| Formula | Symmetry | System | Functional | E<sub>vac</sub> − E<sub>F</sub> [eV] |
|---|---|---|---|---|
| Ti-Al compound Ti<sub>3</sub>Al<sub>5</sub> | No. 12 | (11-1) surface | r2SCAN | 4.4 |
| NiSb<sub>2</sub> (nickel diantimonide) | No. 58 | (201) surface, spin-unpolarized | r2SCAN | 4.6 |
| ZrNb2S7 | P21/m | (001) surface | r2SCAN+rVV10 | 6.1 |
| K3Al12O4N10 | P-42m | (001) surface | r2SCAN | 2.3 |